Cs3TlNi2F9 (space group P-3m1) / r2SCAN+U / ab-plane hole mass 7.5 m0
Nd2NI3 (space group C2/m, monoclinic) / r2SCAN+rVV10 / hole effective mass along [010] 1.1 m0 / hole effective mass at 10° from the normal to the ab plane 2.6 m0 / effective mass of holes at 10° to the a-axis 8.0 m0
Al2FeF9 (space group P-3m1, trigonal) / r2SCAN+U / ab-plane hole mass 3.3 m0 / m_h* along c 4.4 m0
CrMgCs2S4 (space group Fddd, orthorhombic) / r2SCAN+rVV10 / hole effective mass along [010] 12 m0 / m*_h,a 16 m0 / m_h* along c 22 m0
C9H11BO4 (space group P-1) / r2SCAN+rVV10 / effective mass of holes at 5° to the bc-plane normal 5.2 m0 / hole effective mass at 6° from [011] 7.4 m0
Ta2CeSr2N6 (space group I4/mmm, tetragonal) / DFT (r2SCAN) / ab-plane hole mass 0.81 m0 / m_h* along c 5.8 m0
K2GeSe4 (space group P2_1/c, monoclinic) / r2SCAN+rVV10 / effective mass of holes along c* 2.0 m0 / hole effective mass along [010] 4.6 m0 / m*_h,a 8.6 m0
K2LiMnBr5 (space group Cmc21) / r2SCAN+U+rVV10 / m*_h,a 1.6 m0 / m_h* along c 24 m0 / hole effective mass along [010] 33 m0
Tl2Mn2VSe4 (space group C2/m) / DFT (r2SCAN) / hole effective mass along [010] 2.0 m0 / hole effective mass at 8° from the normal to the ab plane 9.9 m0 / effective mass of holes at 8° to the a-axis 26 m0
MgLi2GeS4 (space group Pmn2_1, orthorhombic) / DFT (r2SCAN) / m*_h,a 0.68 m0 / m_h* along c 3.9 m0 / hole effective mass along [010] 19 m0
Sn2BaCl6 (space group C2/m, monoclinic) / r2SCAN+rVV10 / hole effective mass along [010] 1.1 m0 / hole band mass in a direction inclined at 4° to [001] 1.6 m0 / effective mass of holes at 4° to the bc-plane normal 15 m0
C6H8N2 (space group P21/c) / r2SCAN+rVV10 / hole band mass in a direction inclined at 19° to [001] 1.3 m0 / hole effective mass along [010] 2.6 m0 / effective mass of holes at 19° to the bc-plane normal 3.5 m0
AuK5P2 (space group P6_3/mmc, hexagonal) / r2SCAN+rVV10 / ab-plane hole mass 2.6 m0 / m_h* along c 9.3 m0
C12H10Cl3NO3S (space group P2_1/m, monoclinic) / r2SCAN+rVV10 / m*_h,a 2.4 m0 / hole effective mass along [010] 3.2 m0
MnP2O7 (space group P2_1/c, monoclinic) / r2SCAN+U / hole effective mass at 8° from the normal to the ab plane 2.8 m0 / effective mass of holes at 8° to the a-axis 13 m0 / hole effective mass along [010] 15 m0
IrTe2Cl (space group R3m) / r2SCAN+rVV10 / ab-plane hole mass 1.6 m0 / m_h* along c 2.8 m0